Calculated properties

Task: estimate the r2SCAN+U result for CuCr2WO8 (copper chromium tungsten oxide) (Cmmm).
Answer: magnetic moment at the Cu site -0.76 Bohr magnetons, magnetic moment at the Cr site 1.90 Bohr magnetons and magnetic moment at the W site 0.08 Bohr magnetons

Q: What does r2SCAN meta-GGA give for the Pd-Au-Zn compound Pd2AuZn5 (I4/mmm)?
A: The interband contribution to ε_2 at 0.5 eV is 186, the interband contribution to ε_2 at 0.75 eV is 61, the interband contribution to ε_2 at 1 eV is 32, the interband contribution to ε_2 at 1.25 eV is 18, the interband contribution to ε_2 at 1.5 eV is 11 and the interband contribution to ε_2 at 2 eV is 4.9.

Q: What does r2SCAN meta-GGA give for BaBiKO6Po (P21/m)?
A: The shortest Po–O bond length is 2.05 Å, the shortest Bi–O bond length is 2.24 Å, the shortest Ba–O bond length is 2.83 Å and the shortest K–O bond length is 2.88 Å.

Q: What does r2SCAN meta-GGA give for CeFeSi-type GdGeTi?
A: The unsigned quadrupole coupling constant (QCC) of Ti is 3.70 MHz, the highest NQR transition frequency for Ti is 0.792 MHz, the V_zz(Ge) is 2.01 ×10²¹ V/m², the η of the EFG at Ge is 0.00, the unsigned quadrupole coupling constant (QCC) of Ge is 9.54 MHz and the highest NQR transition frequency for Ge is 1.59 MHz.

Q: What does r2SCAN+rVV10 give for Ba12In3O4 (barium indium oxide) (Im-3)?
A: The shortest Ba–O bond length is 2.75 Å and the shortest Ba–In bond length is 3.70 Å.

Task: estimate the r2SCAN+U result for AlCrIrO6 (aluminum chromium iridium oxide) (P42nm).
Answer: energy separation to the next valence band of the same spin 0.12 eV

Task: estimate the r2SCAN meta-GGA result for NbFe4P2 (P42/mnm).
Answer: volume-specific absorption cross-section σ_abs/V of a small sphere in H₂O (400–700 nm) 13 μm²/μm³ and volume-specific absorption cross-section σ_abs/V of a small sphere in H₂O (700–1350 nm) 4.7 μm²/μm³

Q: What does HSE06 hybrid DFT give for BaO8P2Pa (C2/c)?
A: The largest absolute integrated magnetization in any Pa atomic sphere is 0.83 Bohr magnetons.